Computed values

Formula & Symmetry & Method & Result & measured \\
\hline
Os4 Ta1 & I4/m, tetragonal & r²SCAN & net magnetic moment μ 0.00 μB per atom & - \\
Hf1 I2 Se1 & Pnma, orthorhombic & r2SCAN+rVV10 & ρ 6.14 g/cm³; signed distance to the hull of all other phases (positive above) 15 meV atom⁻¹; cohesion energy 4.28 eV per atom & - \\
Mn1 Na1 Sb1 & Cmcm, orthorhombic & r2SCAN+rVV10 & ρ 4.63 g/cm³; signed distance to the hull of all other phases (positive above) 67 meV atom⁻¹; cohesion energy 2.89 eV per atom & Mn1 Na1 Sb1 (Cu2Sb type, P4/nmm): density = 4.39 g/cm³ (measured density) \\
Au1 Sb1 Sn1 & R3m, rhombohedral & r²SCAN & net magnetic moment μ 0.00 μB per atom & - \\
Se4 Sn1 Zr1 & P2/m, monoclinic & r2SCAN+rVV10 & net magnetic moment μ 0.00 μB per atom & - \\
Al1 Ti3 Zn1 & I4mm, tetragonal & r²SCAN & ρ 4.84 g/cm³; signed distance to the hull of all other phases (positive above) 23 meV atom⁻¹; cohesion energy 4.11 eV per atom; electronic density of states at the Fermi level N(E$_{F}$) 0.44 per eV per atom & - \\
As1 Cs2 Cu1 & Cmcm, orthorhombic & r²SCAN & ΔE$_{f}$ -0.43 eV per atom & - \\
Ca1 O6 V2 & C2/m, monoclinic & r²SCAN & high-frequency relative permittivity 3.74; wavenumber of the softest optical phonon 113 cm-1; highest zone-centre vibrational frequency including the LO shift 1051 cm-1; maximum principal refractive index n$_{max}$ 2.07; largest principal value of Z*(V) 5.83 e & - \\
Al1 Br2 Cl1 O6 & P1, triclinic & G₀W₀@r2SCAN & minimum over k of E$_{c}$(k) − E$_{v}$(k) in r2SCAN-based G0W0 5.66 eV; smallest vertical gap minus band gap by single-shot GW on r2SCAN orbitals 0.03 eV & - \\
Be1 O6 Si2 Zn1 & R$\bar{3}$, rhombohedral & r2SCAN+rVV10 & volume per atom 13.1 Å³/atom & - \\
Au2 Ca1 & Imma, orthorhombic & r2SCAN+rVV10, from the optical spectrum & free-carrier plasma energy 5.37 eV & - \\
NaTaMoO6 & R3 & r²SCAN & ρ 5.74 g/cm³; cohesion energy 6.02 eV per atom & - \\